At the HSE06 level, orthorhombic UNb3O10 (uranium niobium oxide) [No. 70] shows a maximum absolute local magnetic moment on U (atomic-sphere integration) of 0.77 μ_B.

According to HSE06, trigonal KTi3Si2O(PO4)6 [No. 163] has a maximum absolute local magnetic moment on Ti (atomic-sphere integration) of 0.38 μ_B.

According to HSE06, trigonal Ba6ZnMn2Cl6F12 [No. 147] has a maximum absolute local magnetic moment on Mn (atomic-sphere integration) of 4.28 μ_B.

According to HSE06, Ce4FeO10 [P2/c] has a maximum absolute local magnetic moment on Fe (atomic-sphere integration) of 3.96 μ_B and a maximum absolute local magnetic moment on O (atomic-sphere integration) of 0.47 μ_B.

According to HSE06, trigonal AcFePtO6 (actinium iron platinum oxide) [No. 149] has a maximum absolute local magnetic moment on Fe (atomic-sphere integration) of 2.73 μ_B.

At the HSE06 level, monoclinic MgFeF4 (magnesium iron fluoride) [No. 15] shows a maximum absolute local magnetic moment on Fe (atomic-sphere integration) of 3.48 μ_B.

According to HSE06, orthorhombic Mg14FeVO16 (magnesium iron vanadium oxide) [No. 47] has a maximum absolute local magnetic moment on Fe (atomic-sphere integration) of 3.41 μ_B and a maximum absolute local magnetic moment on V (atomic-sphere integration) of 2.19 μ_B.

According to HSE06, tetragonal Fr3VOF5 [No. 107] has a maximum absolute local magnetic moment on V (atomic-sphere integration) of 0.74 μ_B.